DFT results

AgCo2GaF8 (space group Cmmm, No. 65), neutral Ga(Co) center, 24-atom simulation cell; GGA-PBEsol (remark: not the ground state); net spin moment of the cell 8.074 μB; largest spin moment on one atom 2.458 μB
KGaH2 (space group Cmcm), (001) surface, 9.0 Å film; r²SCAN; electron affinity 2.28 eV
Cs2InCrI2Cl4 (space group I4/mmm, No. 139); MACE-MPA-0 (machine-learned potential) (remark: doubtful: the cell and its end members may not have kept one structure); energy of mixing from Cs2InCrCl6 and Cs2InCrI6 in the Fm-3m structure 23.63 meV/atom
YbAgBi (space group P63mc); GGA-PBEsol (remark: doubtful: the average over energy may be far from the value at the Fermi level itself, and can even change the other way); density of states within about 0.2 eV of the Fermi level 1.462 states/eV per atom
Y8Ru (space group P-62m), neutral Y vacancy (14-fold site), 27-atom cell; vdW-DF-cx; density of states within about 0.4 eV of the Fermi level 1.339 states/eV per atom
Rh4NiSi2 (space group R-3m), (0001) surface, 13.1 Å film; r²SCAN (remark: doubtful: the reference from which the result counts may be unsound); surface energy 1.85 J/m²
BaZnO2(1 1 0) surface (space group Pna21, No. 33), 9.6 Å slab; DFT-LDA; ionization potential 3.10 eV
In4GaP5(1 0 0) surface (space group I-4m2, No. 119), 6.1 Å slab; GGA-PBEsol; ionization potential 5.17 eV